An ordered monolayer of the carboxylic acid C13H10O2 (R-COOH → RCOO* + ½ H2, R = biphenyl-4-yl) on (111) face of bare nickel (surface density 4.81 molecules per nm², 2 in each cell) was studied in BEEF-vdW on rev-vdW-DF2 geometries (remark: not checked against measurements), where its grafting energy per molecule from the vapour onto the ungrafted surface (favourable when negative) equals -1.04 eV and its work function of the bare surface equals 5.28 eV. An ordered monolayer of the phosphonic acid C4H11O3P (R-PO(OH)2 → RPO3H* + ½ H2, R = butyl) on bare CoSi2(111), ending in a Si-Co-Si trilayer (3.28 molecules per nm², 2 per cell) was studied in rev-vdW-DF2 (remark: not checked against measurements; a proton has passed between the heads, so the equation gives their average form; includes a rearrangement of the surface), where its grafting energy per molecule from the vapour onto the ungrafted surface (favourable when negative) equals -2.24 eV and its SAM formation energy per area vs the unfunctionalized surface and gas-phase precursor (favorable when negative) equals -7.3 eV/nm². Within r2SCAN+rVV10 on rev-vdW-DF2 geometries, an ordered monolayer of the phosphonic acid C4H11O3P (R-PO(OH)2 → RPO3* + H2, R = butyl) on (111) face of bare rhodium (surface density 3.22 molecules per nm², 1 in each cell) (remark: not checked against measurements) is found to have a grafting energy per molecule from the vapour onto the ungrafted surface (favourable when negative) of -1.37 eV and a work function of the bare surface of 5.25 eV. Within BEEF-vdW on rev-vdW-DF2 geometries, an ordered monolayer of the alcohol C12H26O (R-OH → RO* + H*, R = dodecyl, H* on a surface anion) on clean β-Ga2O3(010) (surface density 4.37 molecules per nm², 3 in each cell) (remark: not checked against measurements; the uncoated surface has a lower, rebuilt form) is found to have a grafting energy per molecule from the vapour onto the ungrafted surface (favourable when negative) of -2.17 eV. An ordered monolayer of the aminosilane C12H29NSi (O-H* + R-SiMe2(NMe2) → O-SiMe2R* + HNMe2, R = octyl) on 4H-SiC(0001):OH, with a 1:1 ratio of OH to top-layer Si atoms (surface density 2.04 molecules per nm², 1 in each cell) was studied in rev-vdW-DF2 (remark: not checked against measurements; on the hexagonally stacked one of this polytype's two terraces), where its grafting energy per molecule from the vapour onto the ungrafted surface (favourable when negative) equals -0.81 eV and its SAM formation energy per area vs the unfunctionalized surface and gas-phase precursor (favorable when negative) equals -1.7 eV/nm². An ordered monolayer of the phosphonic acid C4H11O3P (R-PO(OH)2 → RPO3H* + H*, R = butyl, H* on a surface anion) on bare rutile SnO2(110) (surface density 4.66 molecules per nm², 2 in each cell) was studied in rev-vdW-DF2 (remark: not checked against measurements; sensitive to the slab's thickness; not every molecule is bonded to the surface; protons moved, so the layer isn't quite the equation's product), where its grafting energy per molecule from the vapour onto the ungrafted surface (favourable when negative) equals -2.82 eV and its SAM formation energy per area vs the unfunctionalized surface and gas-phase precursor (favorable when negative) equals -13.1 eV/nm². Within BEEF-vdW on rev-vdW-DF2 geometries, an ordered monolayer of the phosphonic acid C4H11O3P (R-PO(OH)2 → RPO3H* + H*, R = butyl, H* on a surface anion) on bare rutile TiO2(110) (surface density 5.23 molecules per nm², 2 in each cell) (remark: not checked against measurements; sensitive to the slab's thickness; not every molecule is bonded to the surface; protons moved, so the layer isn't quite the equation's product) is found to have a grafting energy per molecule from the vapour onto the ungrafted surface (favourable when negative) of -1.47 eV. An ordered monolayer of the phosphonic acid C6H2F5O3P (R-PO(OH)2 → RPO3H* + ½ H2, R = pentafluorophenyl) on (0001) face of bare ruthenium (surface density 3.17 molecules per nm², 2 in each cell) was studied in r2SCAN+rVV10 on rev-vdW-DF2 geometries (remark: not checked against measurements), where its grafting energy per molecule from the vapour onto the ungrafted surface (favourable when negative) equals -2.89 eV and its work function of the bare surface equals 5.16 eV.